Crystal; Space group; System; Theory; Remark; Result
zirconium titanium silicide ZrTiSi; -; (001)-oriented slab, ~7 Å thick, indexed on the ordered crystal's axes, outermost Zr replaced by Nb; MS-PBEl; -; work function 3.9 eV
(110)-oriented tetragonal Br2ClIn2K surface; I4/mmm, #139; 6.4 Å thick layer; GGA-PBEsol; -; electron affinity 2.2 eV
tetragonal Sc-Co-Ga compound Sc5Co4Ga; P4/mmm, #123; -; PET-OMat-S (machine-learned potential); without LO-TO splitting; top optical phonon 303 cm-1
(110)-oriented tetragonal Y-Nb-Ru compound Y3NbRu4 surface; P4/mmm, #123; 11.6 Å thick layer; vdW-DF-cx; -; theoretical band gap 0.0 eV
HfTaSb2; P21; -; r2SCAN+SOC; -; "density of states within about 0.4 eV of the Fermi level 0.445 states/eV per atom; energy of mixing from HfSb and TaSb in the P213 structure -8.569 meV/atom"
monoclinic C5V6; C2/m, #12; neutral N_i, 33-atom cell, V-rich growth conditions; LDA; doubtful: it includes the strain energy of another functional's geometry; defect formation energy -1.4 eV
tetragonal strontium bismuth oxide Sr10Bi4O3; I4/mmm, #139; neutral Bi_Sr (site 2 of 4), supercell size: 34 atoms; HSE; doubtful; density of states within about 0.4 eV of the Fermi level 0.232 states/eV per atom
hexagonal W-Al compound WAl5; P6_322, #182; Ta_W, 1 out of 6; LDA; -; density of states within about 0.4 eV of the Fermi level 0.189 states/eV per atom
(010)-oriented orthorhombic titanium tantalum niobium oxide Ti2TaNbO8 surface; Immm, #71; 9.9 Å thick layer; r²SCAN; -; "density of states within about 0.2 eV of the Fermi level 0.181 states/eV per atom; spin polarisation near the Fermi level 93.93 %; largest spin moment on one atom 0.713 μB"
rhombohedral titanium tantalum carbide Ti7TaC4; R3m, #160; neutral V_C (next to 6 Ti), 24-atom supercell, elemental reference states; TM; doubtful: it includes the strain energy of another functional's geometry; defect formation energy 3.0 eV
monoclinic ordered In0.875Ga0.125Se; Cm, #8; -; HSE12s+SOC; -; "theoretical smallest direct gap 1.202 eV; hole mass (harmonic mean over directions) 0.256 m_e"
(101)-oriented tetragonal Ta-Pt-Zn compound Ta4Pt5Zn surface; P4/mmm, #123; 5.6 Å thick layer; r²SCAN; doubtful; density of states within about 0.2 eV of the Fermi level 0.716 states/eV per atom
SbP; R3m; neutral Sb vacancy, 32-atom cell, Sb-rich; PET-MAD-S 1.6+D3(BJ) (machine-learned potential); -; defect formation energy 1.7 eV
SnPb5O8; P2/m; -; HSE; -; theoretical band gap 1.7 eV
trigonal AsIn6N5; P31m, #157; neutral V_In (site 3 of 3), supercell size: 36 atoms; HSE; -; "theoretical widest gap near the Fermi level 0.258 eV; theoretical gap between filled and empty levels 0.000 eV"
SrMgTiPt2; I-4m2; (100) surface, 8.5 Å film; r2SCAN+SOC; -; density of states within about 0.2 eV of the Fermi level 0.943 states/eV per atom
(110)-oriented cubic rubidium magnesium cadmium fluoride Rb2MgCdF6 surface; Fm-3m, #225; 11.9 Å thick layer; GGA-PBEsol; -; ionization energy 7.0 eV
monoclinic Cu-Li-Zn compound Cu8LiZn5; C2/m, #12; -; HSE; doubtful: it includes the strain energy of another functional's geometry; energy of formation -0.1 eV/atom
rhombohedral BrCsF6; R-3m, #166; I_Br, 1 out of 4; revTPSS; -; "theoretical widest gap near the Fermi level 3.347 eV; theoretical gap between filled and empty levels 3.347 eV"
MoSi2; Pnma; (001) surface, 12.5 Å film; BLYP; doubtful: it includes the strain energy of another functional's geometry; surface energy 2.1 J/m2
(100)-oriented monoclinic Ag-In compound Ag8In3 surface; C2/m, #12; 13.5 Å thick layer; HSE; -; work function 4.0 eV
trigonal cesium thorium iodide Cs2ThI6; P-3m1, #164; -; r2SCAN+rVV10; -; volume 47 Å³/atom
cubic LaPo; Fm-3m, #225; -; r²SCAN; -; lattice constant a 6.647 Å
triclinic ordered Ta0.375Nb0.625P; P1, #1; neutral Nb_Ta (site 1 of 2), 32-atom supercell, elemental reference states; HSE; doubtful: it includes the strain energy of another functional's geometry; defect formation energy -0.1 eV
orthorhombic zirconium iridium platinum silicide Zr2Ir3PtSi4; C222, #21; -; r²SCAN; -; "lattice constant a 5.611 Å; lattice constant b 5.613 Å; lattice constant c 10.02 Å"
tetragonal strontium nickel silicide SrNi2Si2; I4/mmm, #139; -; GGA-PBEsol; -; "elastic constant C33 109.7 GPa; elastic constant C44 65.71 GPa; Poisson's ratio (Hill average) 0.249; longitudinal speed of sound in a polycrystal 5.508 km/s; transverse speed of sound in a polycrystal 3.183 km/s; elastic Debye temperature 416.3 K"
(100)-oriented orthorhombic Ba-Au-Al compound Ba6Au2Al surface; Fmmm, #69; 5.7 Å thick layer; r2SCAN+SOC; -; density of states within about 0.2 eV of the Fermi level 1.057 states/eV per atom
(001)-oriented orthorhombic strontium calcium telluride SrCa2Te3 surface; Immm, #71; 20.4 Å thick layer; r2SCAN+D3(BJ); -; ionization energy 4.6 eV
(10-10)-oriented trigonal Pd-Au-Cu-Sn compound Pd2Au3CuSn6 surface; P-3m1, #164; 7.2 Å thick layer; GGA-PBEsol; -; density of states within about 0.2 eV of the Fermi level 0.515 states/eV per atom
GeSi3; Pmmn; (100) surface, 11.7 Å film, hydrogen-capped; r²SCAN; -; theoretical band gap 1.2 eV
hexagonal Sb2Te; P-3m1, #164; Sc_Sb (site 1 of 3), 1 out of 24; r2SCAN+D3(BJ); -; "lattice constant a 4.312 Å; lattice constant c 17.49 Å; mean distance from the doped site to its 3 nearest neighbours 3.006 Å; change in volume per atom -1.312 %"
Sr2ZnO2I2; I4/mmm; -; GGA-PBEsol; -; mean electron mass 0.32 m_e